First-principles data

Task: estimate the optB88-vdW result for vanadium incorporated on the Mo sublattice in TiWMo2Co12 (P-6m2) (1 in 6).
Answer: electronic DOS in a window of about ±0.4 eV centered on the Fermi energy 0.929 states/eV per atom

Q: What does r2SCAN meta-GGA give for a (110) slab of Fr4TlBr5 (I4) (16.0 Å film)?
A: The average distance from each atom to its closest neighbor is 3.461 Å, the geometric slab thickness excluding atomic radii is 14.47 Å and the shortest interatomic distance is 3.200 Å.

Q: What does PBEsol+DMFT give for MnCo2Sn (P4/mmm)?
A: The maximum long-time d-shell magnetic moment in the paramagnetic phase is 3.599 Bohr magnetons and the largest instantaneous d-shell moment m_inst is 3.739 Bohr magnetons.

Task: estimate the HSE03 result for Pt7Ni5 (P2/m).
Answer: electronic DOS in a window of about ±0.4 eV centered on the Fermi energy 0.474 states/eV per atom, spin polarisation in the vicinity of the Fermi level -18.83 % and largest local magnetic moment (spin contribution) 1.301 Bohr magnetons